Formula	Space group	Method	Result
Zn3Ir	No. 194	r2SCAN	N(EF) 0.34 per eV per atom
Au4MnTi	No. 123	r2SCAN	d ln M/d ln V 0.67; bulk modulus −V(∂P/∂V) 143 GPa
IrAsCl2	No. 156	r2SCAN+rVV10 shifted to the HSE06 gap	RI (long-wavelength limit) 2.55; optical permittivity ε_opt 6.48; n at 589 nm 2.71; Δn(λ → ∞) 0.147; Δn at 589 nm 0.217; Abbe value 11
RbSbB2O6	No. 9	r2SCAN	effective electron mass at 14° to the ab-plane normal 0.53 m0; electron mass 14° off the a-axis 0.59 m0; effective electron mass in the b direction 0.84 m0
SnInPt2	No. 187	r2SCAN	shear modulus G 41.2 GPa; Young's modulus 113 GPa; Poisson ratio (ν) 0.37; mass density 12.8 g/cc; bulk modulus −V(∂P/∂V) 138 GPa; universal anisotropy factor AU 2.9
Al3CoY3	No. 12	r2SCAN	formation energy per atom -0.40 eV atom⁻¹
SrVCoAs2	I-4m2	HSE06	calculated bandgap Eg for a single spin orientation 1.07 eV
tetragonal WO3	P4/ncc	r2SCAN	tungsten electric field gradient (Vzz) 23.4 ×10²¹ V/m²; W quadrupolar asymmetry parameter ηQ 0.00
Zr3Pd3ZnIn2	Amm2	r2SCAN	Re εr at 633 nm wavelength 3.8; imaginary permittivity ε″ at 633 nm 26
Rh2GeP	No. 14	r2SCAN	orbital-resolved DOS at EF for Rh 4d (eV⁻¹ per Rh atom) 0.16; orbital-resolved DOS at EF for Ge 4s (eV⁻¹ per Ge atom) 0.021; orbital-resolved DOS at EF for Ge 4p (eV⁻¹ per Ge atom) 0.090; orbital-resolved DOS at EF for P 3p (eV⁻¹ per P atom) 0.12
Co3NiMgO8	No. 166	r2SCAN+U	nickel 3d occupation number per atom 8.2; centre of gravity of the occupied Ni 3d states with respect to the top of the valence band -2.47 eV; cobalt 3d occupation number per atom 6.9; centre of gravity of the occupied Co 3d states with respect to the top of the valence band -3.66 eV; oxygen 2p occupation number per atom 5.0; centre of gravity of the occupied O 2p states with respect to the top of the valence band -3.12 eV
Hg2P3Br	Pbcn	r2SCAN	shear modulus G 22.7 GPa; Young's modulus 59.1 GPa; Poisson ratio (ν) 0.30; mass density 6.63 g/cc; bulk modulus −V(∂P/∂V) 49.4 GPa; universal anisotropy factor AU 0.45